formula  case  functional  remark  result
Ru(Me-amd)(CO) adsorbed on Ru(10-11)  Me-amd: N,N'-dimethylacetamidinate  r2SCAN+rVV10//rev-vdW-DF2  the same calculation in rev-vdW-DF2 missed its lab check; close to its periodic image, so may depend on the cell's size  energy of formation from Ru(s), CH₄(g), NH₃(g), H₂O(g) and H₂(g) 4.11 eV
SiHCl adsorbed on Si-terminated Mo5Si3(110)  -  rev-vdW-DF2  this method missed its lab check  formation energy relative to SiH₄(g), HCl(g) and H₂(g) -1.79 eV
Ta(CH3C(CH2)(CH3)N) adsorbed on Al-terminated Al3Ta(110)  -  optB88-vdW//rev-vdW-DF2  the same calculation in rev-vdW-DF2 missed its lab check  E_form using solid Ta and CH₄, NH₃ and H₂ gases as references 3.35 eV
Mo(PF₃)₃ adsorbed on the (110) facet of Mo₃Si with Si as the terminating layer  -  r2SCAN+rVV10//rev-vdW-DF2  the same calculation in rev-vdW-DF2 missed its lab check  E_form using solid Mo and HF, PH₃ and H₂ gases as references -8.31 eV
substitutional nitrogen impurity (N_O) in amorphous In-Ga-Zn-O of composition In:Ga:Zn = 2:3:1  on a threefold O site with Ga (1.84, 1.87 Å) and In (2.07 Å) neighbors in the defect-free host, Fermi energy at the conduction band edge, with respect to ½N₂ and ½O₂  DD-PBE0  a learned potential made the glass; not checked against measurements, and a related check on crystals missed; a single hole may be bound too weakly; one site in one model  defect formation energy, q = 0 4.59 eV
CHOH adsorbed on Si-terminated C54-TiSi2(111)  -  optB88-vdW//rev-vdW-DF2  the same calculation in rev-vdW-DF2 missed its lab check  formation energy relative to CH₄(g), H₂O(g) and H₂(g) 1.83 eV
(CH3)3CN adsorbed on Mo/Si-terminated tetragonal MoSi2(110)  -  RPBE//rev-vdW-DF2  the same calculation in rev-vdW-DF2 missed its lab check  formation energy relative to CH₄(g), NH₃(g) and H₂(g) 3.12 eV
Hf(CH3)2Cp adsorbed on Si-terminated HfSi(210) (axes b < c < a)  -  RPBE//rev-vdW-DF2  the same calculation in rev-vdW-DF2 missed its lab check  E_form (ref. Hf(s), CH₄(g), H₂(g)) 6.35 eV
CN/Rh(211)  -  r2SCAN+rVV10//rev-vdW-DF2  the same calculation in rev-vdW-DF2 missed its lab check; the slab's lower magnetic state isn't used  formation energy relative to CH₄(g), NH₃(g) and H₂(g) 1.29 eV
substitutional fluorine impurity (F_O) in amorphous In-Ga-Zn-O of composition In:Ga:Zn = 1:3:2  O site, original bond lengths Ga–O 1.79 Å, Zn–O 1.94 and 2.10 Å, In–O 2.41 Å, E_F at the CBM, referenced to ½F₂ and ½O₂  r2SCAN meta-GGA  a learned potential made the glass; not checked against measurements; one site in one model; the ion has left its site, so it's more like an interstitial near a neutral vacancy  defect formation energy, q = -1 0.22 eV
C_Si near the 4H-SiC(1-100)/SiO₂ interface  2.8 Å into the 4H-SiC from interface 1, at a site bonded to 4 C, Fermi level at the VBM of 4H-SiC, against graphite and Si  HISS  one site in one model; not checked against measurements  formation energy (q = 0) 4.51 eV; formation energy (q = -1) 8.34 eV
CH2CHCHC adsorbed on Mo(110)  -  RPBE//rev-vdW-DF2  the same calculation in rev-vdW-DF2 missed its lab check  formation energy relative to CH₄(g) and H₂(g) 4.02 eV
one H substituting for O in amorphous In-Ga-Zn oxide (In:Ga:Zn = 3:2:1)  averaged over sites, Fermi level at E_C, chemical potentials from ½O₂ and ½H₂  HSE06 hybrid DFT  a learned potential made the glass; not checked against measurements; some of its traps are shallow in r2SCAN, and may ionise in a larger cell  defect formation energy, q = -1 4.56 eV
one added water molecule (whole or as two hydroxyls) in amorphous In-Zn oxide (In:Zn = 5:1)  at a site beside a void where it rests at charge 0 as two hydroxyls, with O bonded to Zn at 2.01 Å, Zn at 2.06 Å, In at 2.16 Å, and O bonded to In at 2.25 Å, In at 2.27 Å, In at 2.28 Å, Fermi level at the conduction band minimum, against water vapour  r2SCAN meta-GGA  a learned potential made the glass; not checked against measurements, and a related check on crystals missed; without dispersion; one site in one model; includes a lasting rearrangement of the glass  defect formation energy, q = 0 -1.52 eV
N_O in amorphous In-Zn oxide (In:Zn = 1:1)  averaged over sites, Fermi level at E_C, chemical potentials from ½N₂ and ½O₂  DD-PBE0  a learned potential made the glass; not checked against measurements, and a related check on crystals missed; a single hole may be bound too weakly  defect formation energy, q = 0 4.71 eV
interstitial F in amorphous In-Zn oxide (In:Zn = 1:5)  at a site where it rests at charge -1 as a fluoride ion, with F bonded to In at 2.13 Å, In at 2.38 Å, Fermi level at the conduction band minimum, against ½F2  HISS  a learned potential made the glass; not checked against measurements; one site in one model  defect formation energy, q = -1 -4.03 eV
SiH₂I* on CoSi₂(111) (Si-terminated) with 6.3 I per nm² pre-adsorbed  cell cross-section 1.12 nm^2  RPBE//rev-vdW-DF2  the same calculation in rev-vdW-DF2 missed its lab check on clean surfaces  formation energy relative to SiH₄(g), HI(g) and H₂(g) 0.36 eV; shift in adsorption energy vs. the clean surface (positive if weaker) 1.45 eV
Rh(CH₃CH(CH₂)CH₃)(PF₃)₂/RhAl(110) (Al/Rh-terminated)  -  RPBE//rev-vdW-DF2  the same calculation in rev-vdW-DF2 missed its lab check  energy of formation from Rh(s), CH₄(g), HF(g), PH₃(g) and H₂(g) 0.54 eV
O vacancy occupied by two H in amorphous Ga-Zn oxide with Ga:Zn = 2:1  mean over 3 sites with 3 Ga around the site, Fermi level at the conduction band minimum, against ½O2 and ½H2  HSE06 hybrid DFT  a learned potential made the glass; not checked against measurements  defect formation energy, q = 0 4.24 eV
one added water molecule (whole or as two hydroxyls) in amorphous In-Ga-Zn oxide (In:Ga:Zn = 4:2:3)  at a site beside a void where it rests at charge 0 as two hydroxyls, with O bonded to Zn at 2.12 Å, In at 2.18 Å, In at 2.21 Å, and O bonded to In at 2.19 Å, In at 2.25 Å, In at 2.43 Å, Fermi level at the conduction band minimum, against water vapour  DD-PBE0  a learned potential made the glass; not checked against measurements, and a related check on crystals missed; without dispersion; one site in one model  defect formation energy, q = 0 -0.92 eV
oxygen interstitial defect in a-In-Ga-O, In/Ga = 1/5  site that forms a peroxide in charge state 0, with O–Ga bond lengths of 1.91 and 2.07 Å for one O and 1.98 and 2.29 Å for the other, E_F at the CBM, referenced to ½O₂  r2SCAN meta-GGA  a learned potential made the glass; not checked against measurements, and a related check on crystals missed; a single hole may be bound too weakly; one site in one model  defect formation energy, q = -1 0.25 eV
CH₃CC on Si/Ti-terminated Ti₅Si₃(0001)  -  RPBE//rev-vdW-DF2  the same calculation in rev-vdW-DF2 missed its lab check; its magnetic state may differ from rev-vdW-DF2's; the program warned about an electronic state  formation energy relative to CH₄(g) and H₂(g) 2.43 eV
O-site Cl dopant in low-density a-InGaZnO₄ (5.24 g/cc)  on a threefold O site with Ga (1.81, 1.86 Å) and Zn (2.00 Å) neighbors in the defect-free host, Fermi energy at the conduction band edge, with respect to ½Cl₂ and ½O₂  r2SCAN meta-GGA  a learned potential made the glass; not checked against measurements; one site in one model  defect formation energy, q = +1 1.27 eV
Si vacancy near the interface of pseudomorphic Si₀.₅Ge₀.₅ on Si(001)  3.5 Å into the Si0.5Ge0.5 from interface 1, at a site bonded to 2 Ge + 2 Si, Fermi level at the VBM of Si0.5Ge0.5, against Si  r2SCAN meta-GGA  one site in one model; not checked against measurements  formation energy (q = 0) 3.06 eV; formation energy (q = -1) 3.22 eV; formation energy (q = -2) 3.49 eV